Calculated properties

At the r2SCAN, for the best-conducting or the mean polarisation level, Li2Pt2ZnGe2 in Pmm2 (remark: above a zero of ε1 at 2.82 eV that is too damped to count) shows a ħω_p of the lowest plasmon (most conductive polarisation or polarisation average) of 15.33 eV.
At the r2SCAN+rVV10, for the best-conducting or the mean polarisation level, trigonal ScTiNCl2 in P3m1 shows a ħω_p of the lowest plasmon (most conductive polarisation or polarisation average) of 8.21 eV.
According to r2SCAN, for the best-conducting or the mean polarisation, 2H-TaS2 in P63/mmc has a ħω_p of the lowest plasmon (most conductive polarisation or polarisation average) of 1.16 eV.
According to PBEsol, for the best-conducting or the mean polarisation, orthorhombic ThNiGeSi in Cmcm (wavelength: 633, thickness: 10) has a ħω_p of the lowest plasmon (most conductive polarisation or polarisation average) of 15.99 eV.
According to PBEsol, for the best-conducting or the mean polarisation, tetragonal Mg4Pt4Ag2Ge5 in I-4 (wavelength: 633, thickness: 10) (remark: above a zero of ε1 at 2.68 eV that is too damped to count) has a ħω_p of the lowest plasmon (most conductive polarisation or polarisation average) of 15.92 eV.
According to r2SCAN, for the best-conducting or the mean polarisation, trigonal Pt2InS3 in P-3m1 has a ħω_p of the lowest plasmon (most conductive polarisation or polarisation average) of 20.69 eV.
At the r2SCAN, for the best-conducting or the mean polarisation level, cubic SrPd in Pm-3m (remark: above a zero of ε1 at 0.55 eV that is too damped to count) shows a ħω_p of the lowest plasmon (most conductive polarisation or polarisation average) of 9.77 eV.
At the r2SCAN+D4, for the best-conducting or the mean polarisation level, tetragonal YGeTe4 in P4/nmm shows a ħω_p of the lowest plasmon (most conductive polarisation or polarisation average) of 16.72 eV.
According to r2SCAN, for the best-conducting or the mean polarisation, orthorhombic LiCaCd in Cmcm has a ħω_p of the lowest plasmon (most conductive polarisation or polarisation average) of 8.64 eV.
According to r2SCAN+rVV10, for the best-conducting or the mean polarisation, tetragonal ZnZrTe in P4/nmm has a ħω_p of the lowest plasmon (most conductive polarisation or polarisation average) of 16.99 eV.
At the PBEsol, for the best-conducting or the mean polarisation level, Nb2In7C in P-3m1 (wavelength: 633, thickness: 10) shows a ħω_p of the lowest plasmon (most conductive polarisation or polarisation average) of 12.83 eV.
At the r2SCAN, for the best-conducting or the mean polarisation level, Mg2Au in Pnma shows a ħω_p of the lowest plasmon (most conductive polarisation or polarisation average) of 8.56 eV.